{"formula": "chlorinated monoclinic HfO2(-111) bearing 2.3 terminal Cl/nm² and 6.9 μ-Cl/nm²", "case": "recoil ejection of O from the surface, kicked atom O (3 O-Hf bonds to the surface, height 2.20 Å below the highest atom), launched at 25° to the outward surface normal, azimuth random among open directions, cell area 1.31 nm², 0 K", "xc": "r2SCAN", "remark": "not checked against measurements", "frozen-atom removal energy (to take neutral O far away with every atom frozen) [eV]": 9.23}
{"formula": "clean TiN(100) after replacing N with 3 F at 1.4 nm⁻²", "case": "recoil ejection of TiF2 from the surface, outward-normal kick to the whole TiF2 group incl. shared ligands, 4 Ti-N and 4 F-Ti bonds to the surface, Ti 1.79 Å below the highest atom, 0.71 nm² cell, 0 K", "xc": "PBEsol on r2SCAN geometries", "remark": "not checked against measurements", "frozen-atom removal energy (to take neutral TiF2 far away with every atom frozen) [eV]": 9.70}
{"formula": "Si(110), with one H on each top Si atom, then modified (added HF: 1.6 per nm²)", "case": "recoil ejection of SiHF2 from the surface, kick along the outward normal to the group SiHF2 as a whole, which has 1 Si-Si bond to the surface and whose Si lies 0.91 Å below the highest atom, 1.25 nm² cell at 0 K", "xc": "PBEsol on r2SCAN geometries", "remark": "the same calculation in r2SCAN missed its lab check on differences between elements' cohesive energies", "frozen-atom removal energy (to take neutral SiHF2 far away with every atom frozen) [eV]": 3.10}